Sn$_3$PtSe$_8$ (space group C2/m, monoclinic); vdW-DF-cx; CBM effective mass 0.33 m_0
Al$_5$P$_3$As$_2$ (space group R3m, rhombohedral); r2SCAN; CBM effective mass 0.32 m_0
PtZnO$_2$ (space group P4/nmm, tetragonal), nanosheet, 2 layers; LDA (remark: doubtful: the result may have an error that comes from the set-up or the analysis); CBM effective mass 0.15 m_0
As$_2$S$_3$ (space group P-1, triclinic), nanosheet, 1 layer; PBEsol+D3(BJ) (remark: doubtful); CBM effective mass 0.66 m_0
KLiTaNbO6 (space group F-43m); MS2 (remark: doubtful); CBM effective mass 0.41 m_0
BaPCl (space group Cc, monoclinic); PBE (remark: doubtful); CBM effective mass 0.49 m_0
CdPSe$_3$ (space group R-3, rhombohedral), nanosheet, 2 layers; LDA; CBM effective mass 0.13 m_0
NaSbO$_2$ (space group C2/c, monoclinic); LDA; CBM effective mass 0.48 m_0
MoSeTe (space group P-3m1), sheet, 3 layers; RPBE; CBM effective mass 0.58 m_0
CdHg$_2$Zn$_2$Te$_5$ (space group Imm2, orthorhombic); r2SCAN; CBM effective mass 0.05 m_0
NaLiTa$_2$O$_6$ (space group R3, rhombohedral); PBE; CBM effective mass 0.91 m_0
Pb2MoWO8 (space group I-4); PBEsol; CBM effective mass 1.09 m_0
Na$_3$I$_2$Br (space group P-6m2, hexagonal); PBE+D3(BJ); CBM effective mass 0.30 m_0
Zr$_3$SiGe$_2$N$_8$ (space group C2, monoclinic); PBEsol; CBM effective mass 0.58 m_0
AlIn$_5$Ga$_2$Te$_3$Se$_5$ (space group Pm, monoclinic); PBE+D3(BJ); CBM effective mass 0.08 m_0
GeBi$_2$Te$_4$ (space group R3m, rhombohedral); vdW-DF-C09 (remark: doubtful); CBM effective mass 0.12 m_0
Rb3B2Ta3O12 (space group P-62m); mBJ; CBM effective mass 0.72 m_0
MoSTe (space group R3m, rhombohedral); r2SCAN+D3(BJ); CBM effective mass 0.62 m_0
BiInSe$_3$ (space group R3m, rhombohedral); GLLB-SC (remark: doubtful); CBM effective mass 0.26 m_0
MgZnSe$_2$ (space group P-4m2, tetragonal); mBJ; CBM effective mass 0.23 m_0
In$_2$Al$_3$Ga$_3$As$_8$ (space group C2, monoclinic); PBEsol; CBM effective mass 0.05 m_0
In$_6$Se$_3$Te$_2$S (space group Cm, monoclinic); PBE+D3(BJ) (remark: doubtful: the gap is so narrow that the bands may be inverted); CBM effective mass 0.07 m_0
Bi$_3$SbTe$_6$ (space group Pm, monoclinic); rev-vdW-DF2 (remark: doubtful: the gap is so narrow that the bands may be inverted); CBM effective mass 0.08 m_0
Sr$_2$ZrTiO$_6$ (space group P4/m, tetragonal); PBEsol; CBM effective mass 0.61 m_0